Computed values

Compound & Space group & Method & Result \\
\hline
SnGe$_{2}$Se$_{3}$ & P3m1, No. 156 & r2SCAN+rVV10 & mean atoms-in-molecules (AIM) charge on Sn 0.88 e; mean atoms-in-molecules (AIM) charge on Ge 0.69 e; mean atoms-in-molecules (AIM) charge on Se -0.75 e \\
Ra2AlAmO5 & P21 & hybrid DFT (HSE06) & computed direct band gap 2.60 eV \\